First-principles data

an O dangling bond (backed by one Ge) with added H near the interface of GeO2 on Ge(001) (model 2) (at a depth of 4.3 Å in amorphous GeO₂ from interface 2) was studied in r2SCAN meta-GGA (remark: one site in one model; a lower structure may be missing; its rebonding leaves an atom further out short of a bond; not checked against measurements), where its E_bind(H) referenced to H interstitial 4.1 Å deep in a-GeO₂, E_F = E_C of Ge, positive for binding equals 1.37 eV.